First-principles data

HSE06-D3(BJ)//r2SCAN+rVV10 gives the reaction O-GaMe2* + H2O → O-GaMe(OH)* + CH4 (co-reactant's ligand exchange; following O-H* + GaMe3 → O-GaMe2* + CH4; the grafted Ga is bonded to one O and one OH of the surface) on hydroxylated monoclinic HfO2(-111), with 2.3 terminal OH and 2.3 bridging OH per nm² (1.31 nm² cell) (remark: r2SCAN+rVV10 missed its lab check on barriers; a higher saddle may lie on the way; the barrier may be largely the molecule's release from another site) an intrinsic activation energy (adsorbed state to transition state) of 1.30 eV, an E_TS relative to the separated reactants of -0.03 eV and a reverse activation energy relative to the adsorbed products of 1.86 eV.
LAK on r2SCAN geometries gives a Ga atom (bonded to 4 O; 2.37 Å from the defect) at two interstitial H from a split H2 (charge 0; as one H on metal and a hydroxyl; the metals nearest to either H are Ga at 1.6 Å, Ga at 2.4 Å, Ga at 2.5 Å, Zn at 2.8 Å and Ga at 3.0 Å) in amorphous Ga-Zn mixed oxide with a molar Ga-to-Zn ratio of 5:1 (remark: such values missed their lab check; a learned potential made the glass) a ⁷¹Ga quadrupole coupling C_Q (eQV_zz/h) of 11.8 MHz.
PBEsol ΔSCF on HSE06 geometries predicts that a Ga atom (bonded to 4 N at 1.87 to 1.99 Å; 3.0 Å from the defect's centre; 1.4 Å into the GaN from the interface at the N face (000-1) of GaN) at a Si dangling bond (backed by three N) (charge 0; spin moment 1 μB; 1.0 Å into the amorphous Si3N4 from the interface at the N face (000-1) of GaN) in a stack of Si₃N₄/GaN structure with polar interfaces (remark: atoms' shifts narrowly missed their lab check; one small model of the interface; the mean of any spin-split line) has a Ga 2p CLS vs. the same atom with the defect absent of -0.02 eV.
PBEsol on HSE06 geometries gives a defect pair of Fe substituting for Ga and S substituting for O in monoclinic Ga₂O₃ (charge +2, spin 5/2, on the O site with 3 Ga at a mean 1.91 Å and the Ga site with 6 O at a mean 2.00 Å, about C1 symmetry, nucleus: O with 2 Ga at 1.84 to 1.96 Å and 1 Fe at 1.94 Å, 1.94 Å from the atom with the most spin) an isotropic hyperfine parameter a for ¹⁷O of -13.8 MHz, a ¹⁷O dipolar hyperfine coupling T (A∥ = a_iso + 2T) of -1.95 MHz, a ¹⁷O C_Q of 4.09 MHz and a Voronoi atomic spin population ρ of 0.186 electrons.
HISS predicts that a defect pair of P substituting for N and the N vacancy in wurtzite GaN (P6₃mc, no. 186) (total magnetic moment 0 μB for q = +3 and 1 μB for q = +2) (remark: one charge is never the lowest (negative U); such values missed their lab check) has an E_rel (q = +3, from the q = +2 geometry) of 0.91 eV, a S (q = +3, from the q = +2 geometry) of 40, an effective phonon frequency ħΩ for charge state +3 in the +3/+2 configuration coordinate diagram of 20 meV, an E_rel (q = +2, from the q = +3 geometry) of 0.97 eV, a S (q = +2, from the q = +3 geometry) of 40 and an effective phonon frequency ħΩ for charge state +2 in the +3/+2 configuration coordinate diagram of 22 meV.
hybrid DFT (HSE06) predicts that an O atom (bonded to 3 Al at 1.78 to 1.84 Å; 2.4 Å from the defect's centre; 5.3 Å into the amorphous Al2O3 from the other interface) at an O vacancy (charge 0; 5.1 Å into the amorphous Al2O3 from the interface) in a stack of bilayer of a-Al₂O₃ on top of a-InGaZnO₄ (remark: one small model of the interface) has an oxygen partial atomic charge (IAO scheme, ground state) of -0.88 e.
r2SCAN+rVV10 on r2SCAN geometries gives the recoil ejection of H from the surface of surface obtained by adding 1.2 H atoms per nm² to bare W(110) (hydrogen at the very top of the slab, attached through 3 H–W bonds, recoiling perpendicularly outward, 0 K, 0.85 nm² cell) (remark: the same calculation in r2SCAN missed its lab check on differences between elements' cohesive energies) an unrelaxed removal energy of neutral H (all atoms fixed) of 3.20 eV.
harmonic transition-state theory on RPBE//rev-vdW-DF2 predicts that the reaction Ru(C2H5)Cp(CO)2* → Ru(C2H5)(CO)2* + (Cp)* on Ru(0001) precovered with 10.1 O per nm² (1.59 nm² cell) (remark: a lower path may have been missed; DFT didn't follow the whole path; may be too fast, as any rise to the separated fragments isn't counted) has a base-10 logarithm of the reaction probability per incident gas molecule at 300 °C, if not blocked by the layer of -24.0.
DFT-PBEsol predicts that the 16-formula-unit anatase TiO₂ cell containing 1 Pb_Ti and 2 F_O (stress-free P4̄m2 cell, most stable atomic arrangement found, axes from the ideal anatase unit cell (a ≤ b)) (remark: the same calculation in PBEsol on the r2SCAN+rVV10 structure missed its lab check) has an electronic contribution to the permittivity along a of 6.32, an optical dielectric constant along the b axis of 6.32 and an ε_∞ (E ∥ c) of 6.09.
DFT (r2SCAN) predicts that an O atom (bonded to 3 Ga; 2.85 Å from the defect) at an O vacancy holding one H (charge +1; as H on metal; the missing O was bonded to 2 Ga and 1 Zn; nearest metals Ga at 1.8 Å, Zn at 2.1 Å, Ga at 2.8 Å, Zn at 2.9 Å and Ga at 3.2 Å) in amorphous Ga-Zn mixed oxide with a molar Ga-to-Zn ratio of 1:1 (remark: not checked against measurements; a learned potential made the glass; without the cell's charged background, about 0.2 eV higher per unit of positive charge; with the core hole its sign may differ) has an initial-state chemical shift of the O 1s binding energy from its mean in the defect-free film of 0.57 eV and an initial-state O 1s core-level binding energy shift relative to the same atom in the defect-free structure of 0.07 eV.
r2SCAN+rVV10 gives a rearranged form of bare monoclinic ZrO2(001), after adsorbing 11.2 HF per nm² (1.07 nm² cell) (remark: a rebuilt layer, which a real surface needn't reach) an energy of the highest occupied electronic state in the slab's upper half, with the vacuum level at zero of -7.32 eV and a vacuum-referenced CBM projected on the upper half of the slab of -2.81 eV.
LAK on r2SCAN geometries gives an O atom (bonded to 1 In and 2 Ga at 1.81 to 2.08 Å) in amorphous In-Ga-Zn oxide (In:Ga:Zn = 1:4:1) (defect-free, quenched sample 5) (remark: such values missed their lab check; a learned potential made the glass) a NQCC C_Q for ¹⁷O of 4.85 MHz.
rev-vdW-DF2 gives an ordered monolayer of the thiol C18H38S (R-SH → RS* + ½ H2, R = octadecyl) on bare Co(0001) substrate (grafting density 4.76 molecules/nm², 1 per simulation cell) (remark: this kind of calculation missed its lab check) a d_SAM (top uncoated-surface atom to top adsorbate atom, excl. H) of 20.1 Å.
LAK on r2SCAN geometries gives an O atom (bonded to 1 In, 1 Ga and 2 Zn; 3.62 Å from the defect) at an O vacancy (charge +2; the missing O was bonded to 2 In and 1 Zn; nearest metals Zn at 2.2 Å, In at 2.6 Å, In at 2.6 Å, Zn at 2.9 Å and In at 3.1 Å) in amorphous In-Ga-Zn oxide (In:Ga:Zn = 3:1:2) (remark: such values missed their lab check; a learned potential made the glass) a NQCC C_Q for ¹⁷O of 3.21 MHz.
HSE06 on r2SCAN geometries gives an O atom (bonded to 3 Ga; 2.69 Å from the defect) at an O vacancy with one H 3.7 Å away (charge -1; as H on metal; the missing O was bonded to 1 In and 2 Ga; the metals nearest to the vacant site are In at 1.5 Å, In at 2.0 Å, In at 2.4 Å, In at 3.3 Å and Ga at 3.3 Å) in amorphous In-Ga mixed oxide with a molar In-to-Ga ratio of 1:1 (remark: such values missed their lab check; a learned potential made the glass; it may ionize in a larger cell; metals trap two of the electrons, and in HSE06 such forms are almost never as stable as charge +1) a NQCC C_Q for ¹⁷O of 6.26 MHz.
harmonic transition-state theory on optB88-vdW//rev-vdW-DF2 gives the reaction Ni(Me-amd)2* → Ni(CH3NC(CH3)NCH2)(Me-amd)* + H* on Ni/Si-terminated NiSi(111) precovered with 3.9 I per nm² (1.54 nm² cell, Me-amd: N,N'-dimethylacetamidinate) (remark: the same calculation in rev-vdW-DF2 missed its lab check on clean surfaces' barriers; the barrier may be far too high, as the path may not begin at the reactant's lowest pose; the layer rearranges into a higher form than its reference, and a lower one may exist; may be too fast, as any rise to the separated fragments isn't counted) a base-10 logarithm of the reaction probability per incident gas molecule at 300 °C, if not blocked by the layer of 0.0.
HSE06 on r2SCAN geometries predicts that an O atom (bonded to 1 In, 1 Ga and 1 Zn; 3.35 Å from the defect) at interstitial H (charge -1; as H on metal; nearest metals Ga at 1.8 Å, In at 1.9 Å, Ga at 3.1 Å, Ga at 3.3 Å and Ga at 3.3 Å) in amorphous indium gallium zinc oxide with an atomic ratio of In:Ga:Zn = 1:3:2 (remark: such values missed their lab check; a learned potential made the glass; usually not the lowest form at this charge; includes a lasting rearrangement of the glass) has a NQCC C_Q for ¹⁷O of 4.96 MHz.
HSE06 ΔSCF on r2SCAN+rVV10 geometries predicts that an N atom (bonded to 2 C and Zr, and to Ga of the surface; one of 2 alike) of intact adsorbed Zr(NMe2)4 on clean (110)-oriented GaAs surface (coverage 0.74 × 10¹⁴ cm⁻²) (remark: its lab check passed, but had no case like this) has an E_B(N 1s) (adsorbate-free surface E_vac = 0, calibrated to one experimental line) of 403.72 eV.
rev-vdW-DF2//r2SCAN+rVV10 gives Ta(NtBu)(NEt2)3 adsorbed on Si(100)-(2×1), with one F on each dimer atom (coverage 0.42 per nm², reacted: TaC16H39N4F (with F from the surface, on Si)) (remark: not checked against measurements; other products may be lower) an adsorption energy with surface reaction, referenced to the gas-phase molecule (exothermic negative) of -1.25 eV.
DFT (r2SCAN) gives Ta (Im3̄m, no. 229) (pure shear stress on the (123) plane in the [1̄1̄1] direction) (remark: past the first instability in r2SCAN) a minimum eigenvalue of the acoustic tensor at 17.5% shear strain of 10.4 GPa.
r2SCAN molecular dynamics gives the recoil ejection of O from the surface of initially bare Al(110), then modified (added O: 1.1 per nm²) (kick along the outward normal to the O atom, which has 3 O-Al bonds to the surface and is outermost, 0.90 nm² cell at 0 K, one trajectory after a recoil of 9.075 eV) a kinetic energy of the oxygen atom's motion normal to the surface at 64.16 fs into the trajectory of 0.64 eV and a kinetic energy of the oxygen atom's motion normal to the surface at 82.97 fs into the trajectory of 0.47 eV.
HSE06 + one-dimensional multiphonon theory gives a defect pair of Sn substituting for Ga and the F interstitial in Ga1 In1 O4 Zn1 (P2/m, no. 10) (cation-ordered structure, total magnetic moment 1 μB for q = +1 and 0 μB for q = 0) (remark: one vibration describes it poorly; from an extrapolated curve; other routes probably dominate; such values missed their lab check badly, and real capture can be far faster) a direct multiphonon hole capture cross-section at 300 K, charge state 0 of 9.5e-19 cm², a direct multiphonon hole capture cross-section at 150 K, charge state 0 of 1.2e-19 cm², a direct multiphonon hole capture cross-section at 450 K, charge state 0 of 2.3e-18 cm², a nonradiative hole capture coefficient at 300 K, direct multiphonon emission, for a centre initially in charge state 0 of 7.7e-12 cm³/s and a thermal activation energy of σ_p near 300 K, hole capture by the defect in charge state 0 of 0.07 eV.
DFT (r2SCAN) predicts that diffusion of interstitial Ar in Si2 Zr1 (Cmcm, no. 63) (Ar substitutional on a Si site by kick-out in the ground state, highest saddle of [100] migration, Ar coordinated by 3 Zr + 8 Si, host Si atoms off their lattice sites) has a lowest of the three local vibrational mode energies of Ar (host atoms fixed) of 20 meV, an Ar LVM energy (middle of 3 modes, fixed host) of 22 meV and a ħω_max of the three Ar modes (fixed host) of 35 meV.
PBEsol on r2SCAN geometries gives the recoil ejection of Cl from the surface of hydroxylated α-Al2O3(0001), with 15.3 bridging OH per nm², then modified (added HCl: 0.7 per nm²) (kick along the outward normal to the Cl atom, which has no covalent bonds to the surface and is outermost, 1.37 nm² cell at 0 K) (remark: not checked against measurements; it's an ion on the surface but leaves neutral, so this includes moving an electron) an unrelaxed removal energy of neutral Cl (all atoms fixed) of 5.69 eV.
DFT (r2SCAN) gives Os substituting for Ir in Al1 Ir1 (Pm3̄m, no. 221) (remark: not checked against measurements; the ideal crystal is unstable in this method) a heat of solution of osmium (references: bulk Os and bulk Ir) of 0.36 eV.
RPBE+D4 gives F at the coincidence interface of Cu(111) with two sheets of graphene (one solute atom per 0.66 nm², matched at 12:13 surface cells, rotated by 16.1°, graphene strained by -1.5% and -1.5%) (remark: not checked against measurements; an idealized interface, with no sites tried inside the graphene) an E_seg,min (from a bulk Cu substitutional site, negative if bound) of -2.08 eV.
harmonic transition-state theory on rev-vdW-DF2 gives decomposition of adsorbed CCHCHCHC to adsorbed CHCHC and adsorbed CHC on Rh(211) with 5.6 preadsorbed O atoms per nm² (1.07 nm² surface supercell) (remark: this method missed its lab check on clean surfaces' barriers; the layer rearranges into a higher form than its reference, and a lower one may exist; the search may have missed a lower arrangement of the layer) a log10 of the forward rate constant in s⁻¹ at 200 °C of -3.5, a log10 of the forward rate constant in s⁻¹ at 300 °C of -0.5, a log10 of the forward rate constant in s⁻¹ at 400 °C of 1.6 and a log10 of the reverse reaction rate per site in s⁻¹ at unit coverages and 300 °C of 4.9.
TASK gives H_i near the amorphous-Al₂O₃/β-Ga₂O₃(2̄01) heterointerface (0.2 Å into the β-Ga2O3 from interface 1, bonded to 1 O at charge +1, bonded to 3 Al at charge -1) (remark: one site in one model; the same calculation in HSE06 missed its lab check) an E(+1/-1) − E_V(β-Ga₂O₃) of 3.68 eV.
r2SCAN+rVV10 predicts that (Ba, Hf) co-substituted perovskite SrTiO₃ (1 Ba on Sr sites and 1 Hf on Ti sites per 8 formula units) (one quasi-random cell, stress-free, space group R3, pseudocubic axes a ≤ b ≤ c) (remark: not checked against measurements; the cell is polar, so this may be a frozen ferroelectric's response; omits the quantum motion that keeps real SrTiO3 non-polar; includes local shifts around the defects) has a point-charge polarization with formal ionic charges of 15.6 μC cm⁻².
HSE06 at r2SCAN's lattice predicts that a defect pair of C substituting for N and the H interstitial in wurtzite AlN (charge +1, Cs symmetry, local vibrational mode: the 2nd highest of 2, a bend or wag of H across its bond to C) (remark: may lie within the host's longitudinal optical band) has a wave number within the harmonic approximation of 939 cm-1.
hybrid DFT (HSE06) predicts that a defect pair of Al substituting for Ti and F substituting for O in rutile TiO₂ (P4₂/mnm, no. 136) (charge -1, spin 1/2, about C1 symmetry, nucleus: O with 3 Ti at 1.88 to 2.03 Å, 2.03 Å from the atom with the most spin, mean of 2 alike) has a PAW-sphere p spin population of the atom of -0.008 electrons.
optB86b-vdW on r2SCAN geometries gives diffusion of interstitial Sn in N1 Ta1 (P6̄2m, no. 189) (remark: not checked against measurements) a migration energy along [001] of 3.17 eV and an upper bound on the barrier to 3D long-range migration, E_m of 3.94 eV.